Calculated properties

[GGA-PBEsol] Au2In2Pd3Sn (R3m), (11-20) surface, slab thickness = 6.6 Å: surface energy = 1.02 J m⁻²
[r2SCAN+SOC] β-AgAlO2, Ir_Ag center, substitution level 1/8: ΔE_sub = 2.88 eV
[HSE] MgLaRu2Ge2 (P4mm), neutral Ge-on-Mg antisite, 24-atom cell, from the pure elements (remark: doubtful: it includes the strain energy of another functional's geometry): energy of formation = 1.03 eV
[r2SCAN+D3(BJ)] beta-ITe (C2/m), neutral V_Te center (5-fold site), 24-atom supercell, I-rich conditions: energy of formation = 0.78 eV